According to ωB97X-D3(BJ), gaseous ReO2⁻ (triplet, anion of: rhenium dioxide) has a mode 1 harmonic frequency (3 modes sorted low to high) of 221 cm⁻¹, a mode 2 harmonic frequency (3 modes sorted low to high) of 934 cm⁻¹ and a mode 3 harmonic frequency (3 modes sorted low to high) of 1011 cm⁻¹.

According to r2SCAN, an In atom (bonded to 5 O; to 6 O without the defect; 2.58 Å from the defect) at an O vacancy holding one H (charge +1; as H on metal; the missing O was bonded to 2 In, 1 Ga and 1 Zn; nearest metals Ga at 1.7 Å, Zn at 2.0 Å, In at 2.6 Å, In at 2.9 Å and Ga at 3.2 Å) in low-density a-InGaZnO$_4$ model with ρ = 5.53 g·cm⁻³ (remark: such values missed their lab check, which had only other elements; a learned potential made the glass) has a ¹¹⁵In NQCC (C_Q) of 172 MHz and an asymmetry parameter η of the electric field gradient tensor of 0.27.

At the rev-vdW-DF2 level, the reaction Al(CH3CH(CH2)CH3)(dmap)* → Al(dmap)* + CH3CH(CH2)CH3* on Al-terminated θ-CuAl2(001) (dmap: 1-dimethylamino-2-propoxide) (remark: this method missed its lab check) shows an E$_{TS}$ − E$_{IS}$, with the adsorbed reactant as initial state of 0.63 eV.

At the r2SCAN+rVV10 level, the reaction Si-Si + H2O → Si-OH + H-Si of one molecule with one Si-Si bond in silicon-rich hydrogenated amorphous silicon nitride (SiN:H) with 13% H (modelled as Si52N56H16) (at one 2.5 Å bond picked as typical, with the attacked Si bonded to 3 N and 1 Si, and the leaving Si to 3 N and 1 Si at angles of 81°, 109° and 133° to the bond, with the molecule beside it, before it reacts) (remark: the glass is a bond-switching model) shows a Si–Si distance between the attacked center and the leaving atom of 2.50 angstrom, a Si–O_mol distance at the attacked Si of 3.97 angstrom, a d(O_molecule–H_transferred) of 0.98 angstrom and a leaving Si–transferred H separation of 2.85 angstrom.